[r2SCAN+rVV10 on rev-vdW-DF2 geometries] bare α-Al2O3(1-102), ordered monolayer of the phosphonic acid C18H39O3P (R-PO(OH)2 → RPO3H* + H*, R = octadecyl, H* on a surface anion), 4.11 molecules per nm², 1 per cell (remark: not checked against measurements): reaction energy per molecule (from the uncoated surface and the gas, negative if favourable) = -5.87 eV